Compound & Symmetry & Theory & Result \\
\hline
U3VSb5 & P63/mcm & r²SCAN & first-neighbor distance r(V–Sb) 2.83 Å; Sb–Sb nearest-neighbor distance 3.11 Å; first-neighbor distance r(U–Sb) 3.15 Å \\
CsTl$_{3}$Cl$_{6}$ & P2$_{1}$/c & r²SCAN+rVV10 & first-neighbor distance r(Tl–Cl) 2.60 Å; first-neighbor distance r(Cs–Cl) 3.33 Å \\
C$_{11}$H$_{13}$N$_{3}$O$_{3}$ & P2$_{1}$ & r²SCAN+rVV10 & first-neighbor distance r(H–O) 0.98 Å; first-neighbor distance r(C–H) 1.08 Å; first-neighbor distance r(C–N) 1.30 Å; C–C nearest-neighbor distance 1.38 Å \\
Sc$_{2}$ZrS & R3m & r²SCAN & first-neighbor distance r(Sc–S) 2.56 Å; first-neighbor distance r(Sc–Zr) 3.21 Å \\
C6H10INO2 & P-1 & r²SCAN+rVV10 & first-neighbor distance r(H–N) 1.02 Å; first-neighbor distance r(C–H) 1.09 Å; first-neighbor distance r(C–O) 1.22 Å; first-neighbor distance r(C–N) 1.34 Å; first-neighbor distance r(C–I) 2.20 Å \\
C6H12N5NaO5 & P-1 & r²SCAN+rVV10 & first-neighbor distance r(Na–O) 2.35 Å \\
La$_{11}$Ni$_{4}$In$_{9}$ & Cmmm & r²SCAN & first-neighbor distance r(La–Ni) 2.85 Å; first-neighbor distance r(Ni–In) 2.97 Å; first-neighbor distance r(La–In) 3.31 Å \\
Y3FeSe & P21/m & r²SCAN & Fe–Fe nearest-neighbor distance 2.40 Å; first-neighbor distance r(Y–Fe) 2.87 Å; first-neighbor distance r(Y–Se) 2.98 Å \\
Rb3Cu2NiF9 & P-3m1 & r²SCAN+U & first-neighbor distance r(Cu–F) 2.03 Å; first-neighbor distance r(Ni–F) 2.03 Å; first-neighbor distance r(Rb–F) 2.87 Å \\
Nb2Ru3Si2 & R3m & r²SCAN & first-neighbor distance r(Nb–Ru) 2.52 Å; first-neighbor distance r(Ru–Si) 2.54 Å \\
Cr$_{2}$MnFe & F$\bar{4}$3m & r²SCAN & Cr–Cr nearest-neighbor distance 2.54 Å; first-neighbor distance r(Cr–Fe) 2.54 Å; first-neighbor distance r(Cr–Mn) 2.54 Å \\
Eu2Cl5 & C2/c & r²SCAN+rVV10 & first-neighbor distance r(Eu–Cl) 2.78 Å \\
aluminate sodalite Ca$_{4}$Al$_{6}$O$_{12}$Te & - & r²SCAN & first-neighbor distance r(Al–O) 1.75 Å; first-neighbor distance r(Ca–O) 2.28 Å; first-neighbor distance r(Ca–Te) 3.12 Å \\
Ni$_{9}$InGe$_{2}$ & P4/mmm & r²SCAN & first-neighbor distance r(Ni–Ge) 2.46 Å; Ni–Ni nearest-neighbor distance 2.49 Å; first-neighbor distance r(Ni–In) 2.54 Å \\
C$_{18}$H$_{15}$Cl$_{6}$NO$_{5}$ & P1 & r²SCAN+rVV10 & first-neighbor distance r(H–N) 1.01 Å; first-neighbor distance r(H–O) 1.01 Å; first-neighbor distance r(C–H) 1.08 Å; first-neighbor distance r(C–O) 1.23 Å; first-neighbor distance r(C–N) 1.37 Å; C–C nearest-neighbor distance 1.38 Å \\
Sr$_{3}$GeCl$_{2}$ & Immm & r²SCAN+rVV10 & first-neighbor distance r(Sr–Ge) 3.04 Å; first-neighbor distance r(Sr–Cl) 3.08 Å \\
AuSnF & C2 & r²SCAN & first-neighbor distance r(Sn–F) 2.11 Å; first-neighbor distance r(Au–Sn) 2.74 Å \\
BiAuO2 & P63/mmc & r²SCAN & first-neighbor distance r(Au–O) 2.01 Å; first-neighbor distance r(Bi–O) 2.39 Å \\
Rb$_{3}$Sr$_{2}$TaO$_{6}$ & C2/m & r²SCAN & first-neighbor distance r(Ta–O) 2.03 Å; first-neighbor distance r(Sr–O) 2.52 Å; first-neighbor distance r(Rb–O) 2.79 Å \\
PH$_{4}$Cl & P4/nmm & r²SCAN+rVV10 & first-neighbor distance r(P–H) 1.40 Å; first-neighbor distance r(H–Cl) 2.46 Å \\
Li$_{3}$BaCrN$_{3}$ & R$\bar{3}$ & r²SCAN & first-neighbor distance r(Cr–N) 1.76 Å; first-neighbor distance r(Li–N) 2.08 Å; first-neighbor distance r(Ba–N) 2.76 Å \\
VRu2Rh8 & C2/m & r²SCAN & Rh–Rh nearest-neighbor distance 2.63 Å; first-neighbor distance r(Ru–Rh) 2.64 Å; first-neighbor distance r(V–Rh) 2.65 Å \\
Th(AsO$_{4}$)F & C2/m & r²SCAN & first-neighbor distance r(As–O) 1.66 Å; first-neighbor distance r(Th–O) 2.28 Å; first-neighbor distance r(Th–F) 2.36 Å \\
AcRhSbO & P4/nmm & r²SCAN & first-neighbor distance r(Ac–O) 2.49 Å; first-neighbor distance r(Rh–Sb) 2.59 Å \\
BaPdZn$_{2}$ & Cmcm & r²SCAN & first-neighbor distance r(Pd–Zn) 2.59 Å; first-neighbor distance r(Ba–Pd) 3.09 Å \\
FrCuUS$_{3}$ & Cmcm & r²SCAN+rVV10 & first-neighbor distance r(Cu–S) 2.29 Å; first-neighbor distance r(U–S) 2.70 Å; first-neighbor distance r(Fr–S) 3.56 Å \\
C$_{6}$H$_{16}$Cl$_{2}$N$_{2}$O$_{3}$ & P2$_{1}$ & r²SCAN+rVV10 & first-neighbor distance r(H–O) 0.98 Å; first-neighbor distance r(H–N) 1.04 Å; first-neighbor distance r(C–H) 1.09 Å; first-neighbor distance r(H–Cl) 2.05 Å \\
MoCr$_{22}$C$_{6}$ & Fm$\bar{3}$m & r²SCAN & first-neighbor distance r(Cr–C) 2.13 Å; Cr–Cr nearest-neighbor distance 2.38 Å; first-neighbor distance r(Mo–Cr) 2.60 Å \\
Nb$_{13}$Rh$_{3}$ & Amm2 & r²SCAN & first-neighbor distance r(Nb–Rh) 2.69 Å; Nb–Nb nearest-neighbor distance 2.77 Å \\
Hf6RuAs2 & P-62m & r²SCAN & first-neighbor distance r(Hf–Ru) 2.61 Å; first-neighbor distance r(Hf–As) 2.84 Å \\
Cs2RbZrCl6 & R-3m & r²SCAN+rVV10 & first-neighbor distance r(Zr–Cl) 2.54 Å; first-neighbor distance r(Rb–Cl) 3.04 Å; first-neighbor distance r(Cs–Cl) 3.77 Å \\
Ba$_{2}$SrTc$_{2}$N$_{6}$ & C2/m & r²SCAN & first-neighbor distance r(Tc–N) 1.75 Å; first-neighbor distance r(Sr–N) 2.55 Å; first-neighbor distance r(Ba–N) 2.86 Å \\